Q: What does r²SCAN+SOC give for Ti3Rh (Cmcm)?
A: The volume is 15.6 Å³ per atom.

Task: estimate the MACE-MPA-0 (machine-learned potential) result for Ba4TiRuO8 (Cmmm) (-1.5% [010] uniaxial strain).
Answer: volume 15.8 Å³ per atom

Task: estimate the HSE result for RbKCu4Cl4I2 (Pm) (+1.5% biaxial strain in the (100) plane).
Answer: volume 28.5 Å³ per atom

Task: estimate the GGA-PBEsol result for Fe2CoPt3 (Cmmm) (under 5 GPa).
Answer: volume 13.0 Å³ per atom

Task: estimate the r²SCAN result for Ru3Al2Si (Cmmm) (+4.5% biaxial strain parallel to (100)).
Answer: volume 13.6 Å³ per atom

Q: What does HSE give for K2AgAuTe2 (C2/m)?
A: The volume is 36.3 Å³ per atom.

Q: What does EAM (force field) give for Ti2FeCo (P4/mmm)?
A: The volume is 14.1 Å³ per atom.

Task: estimate the PBEsol+U result for Ti4N3O (Cmmm).
Answer: volume 9.5 Å³ per atom